First-principles data

Crystal, Case, Method, Length of the new Si-Cl bond in the product [Å], Length of the new Si-H bond in the product [Å]
"Si(100)-(2×1):H,OH in which every dimer carries one OH and one H and every OH sits on the same side of the row", "etch step (*Si)2(*SiH)Si(OH) + HCl(g) → (*Si)2SiCl(OH) + *SiH2 (HCl breaking the Si-Si dimer bond), 1.18 nm² surface cell", r2SCAN+rVV10, 2.10, 1.48